DFT results

Task: estimate the GGA-PBE result for ScAlN2 (R-3m).
Answer: atomic volume 10.0 Å³/atom

Q: What does GGA-PBEsol give for Zn4Se2STe (Pm) ((010) plane strained biaxially by +0.75%)?
A: The calculated energy gap is 0.64 eV.

Task: estimate the r²SCAN result for Ba4CrMo2O12 (R-3m).
Answer: magnetic moment per atom 0.10 μ_B/atom

Task: estimate the r²SCAN result for Lu2TaNbO8 (Immm) (+1.2% uniaxial strain along [001]).
Answer: distance from tantalum to the furthest atom in its first coordination sphere 2.041 Å and mean ε_trans -0.116 %

Q: What does GGA-PBEsol give for BaCaHfSnO6 (F-43m)?
A: The E_f is -2.85 eV/atom.

Task: estimate the GGA-PBE result for AuInSTe (R3m) (at 4.5 GPa).
Answer: atomic volume 26.8 Å³/atom

Task: estimate the GGA-PBE result for a sheet of MoSe2 (+1% uniaxial strain along a shortest lattice vector).
Answer: strain energy 0.893 meV/atom and uniaxial stress as force per unit width (positive for tension) 0.990 N/m

Q: What does HSE06@PBE give for Ga3P2As (Cm) (ordered, space group Cm)?
A: The calculated energy gap is 2.05 eV.